Simulation summary

Formula  Space group  Functional  Result
hexagonal NaHg2O2Br  #180  r²SCAN  main component Vzz of the EFG tensor at Hg -62.3 ×10²¹ V/m²; EFG asymmetry parameter η at the Hg site 0.03
hexagonal ZrIr3 intermetallic  #194  r²SCAN  main component Vzz of the EFG tensor at Ir 7.55 ×10²¹ V/m²; EFG asymmetry parameter η at the Ir site 0.15
NaSrIrCl6  P-31c  r2SCAN+rVV10  main component Vzz of the EFG tensor at Ir -0.44 ×10²¹ V/m²; EFG asymmetry parameter η at the Ir site 0.00; modulus of the iridium nuclear quadrupole coupling e²Qq/h 8.78 MHz; highest Ir NQR frequency 4.39 MHz
tetragonal PdPt7Si2 (palladium platinum silicide)  #139  r²SCAN  main component Vzz of the EFG tensor at Si 0.32 ×10²¹ V/m²
orthorhombic Ir2Pt intermetallic  #71  r²SCAN  main component Vzz of the EFG tensor at Ir -2.60 ×10²¹ V/m²; EFG asymmetry parameter η at the Ir site 0.03; modulus of the iridium nuclear quadrupole coupling e²Qq/h 51.3 MHz; highest Ir NQR frequency 25.6 MHz; main component Vzz of the EFG tensor at Pt 1.75 ×10²¹ V/m²; EFG asymmetry parameter η at the Pt site 0.08
monoclinic Sr6IrZn2 intermetallic  #14  r²SCAN  main component Vzz of the EFG tensor at Ir 3.47 ×10²¹ V/m²; EFG asymmetry parameter η at the Ir site 0.51; modulus of the iridium nuclear quadrupole coupling e²Qq/h 68.5 MHz; highest Ir NQR frequency 35.7 MHz; main component Vzz of the EFG tensor at Zn -2.27 ×10²¹ V/m²; EFG asymmetry parameter η at the Zn site 0.80
Cu14AuZn  Amm2  r²SCAN  main component Vzz of the EFG tensor at Au -5.58 ×10²¹ V/m²; EFG asymmetry parameter η at the Au site 0.44; modulus of the gold nuclear quadrupole coupling e²Qq/h 73.8 MHz; highest Au NQR frequency 38.0 MHz
rhombohedral BaPtAg2In4 intermetallic  #166  r²SCAN  main component Vzz of the EFG tensor at Ag 1.05 ×10²¹ V/m²
ScIr2Al2  P4/mbm  r²SCAN  main component Vzz of the EFG tensor at Ir -27.2 ×10²¹ V/m²; EFG asymmetry parameter η at the Ir site 0.04
monoclinic TlHgAlCl4 (thallium mercury aluminum chloride)  #12  r2SCAN+rVV10  main component Vzz of the EFG tensor at Hg -3.01 ×10²¹ V/m²; EFG asymmetry parameter η at the Hg site 0.33; modulus of the mercury nuclear quadrupole coupling e²Qq/h 28.1 MHz; highest Hg NQR frequency 14.3 MHz
Fe3IrPt4  Pmma  r²SCAN  main component Vzz of the EFG tensor at Ir -4.98 ×10²¹ V/m²; EFG asymmetry parameter η at the Ir site 0.98; modulus of the iridium nuclear quadrupole coupling e²Qq/h 98.2 MHz; highest Ir NQR frequency 56.4 MHz
tetragonal YIr4Ge6 (yttrium iridium germanide)  #121  r²SCAN  main component Vzz of the EFG tensor at Ir -8.46 ×10²¹ V/m²; EFG asymmetry parameter η at the Ir site 1; modulus of the iridium nuclear quadrupole coupling e²Qq/h 167 MHz; highest Ir NQR frequency 96.3 MHz
Ti4AuAlC2  P-6m2  r²SCAN  main component Vzz of the EFG tensor at Au -28.6 ×10²¹ V/m²; EFG asymmetry parameter η at the Au site 0.00; modulus of the gold nuclear quadrupole coupling e²Qq/h 379 MHz; highest Au NQR frequency 189 MHz
orthorhombic SrAg2AuIn intermetallic  #44  r²SCAN  main component Vzz of the EFG tensor at Au -19.5 ×10²¹ V/m²; EFG asymmetry parameter η at the Au site 0.45
trigonal BaCaAu2Zn2 intermetallic  #164  r²SCAN  main component Vzz of the EFG tensor at Au 21.1 ×10²¹ V/m²; EFG asymmetry parameter η at the Au site 0.00
orthorhombic Mg4AuIn intermetallic  #47  r²SCAN  main component Vzz of the EFG tensor at Au 22.7 ×10²¹ V/m²; EFG asymmetry parameter η at the Au site 0.67; modulus of the gold nuclear quadrupole coupling e²Qq/h 301 MHz; highest Au NQR frequency 161 MHz